First-principles data

r2SCAN meta-GGA gives Lu15BiZr16O56 [C2] a volumetric mass density of 6.18 g/cc, an E_compound − E_competing phases of 135 meV per atom and an atomization energy per atom of 7.21 eV/atom.

r2SCAN meta-GGA predicts that Bi6O5F8 [P2_1/c] has a volumetric mass density of 8.77 g/cc, an E_compound − E_competing phases of 34 meV per atom and an atomization energy per atom of 3.90 eV/atom.